Computed values

At the rSCAN level, cubic Ag1 In1 Mg1 Pt1 (F-43m, cubic) (cell parameters taken from MgPtCuIn) shows a calculated energy band gap of 0.00 eV.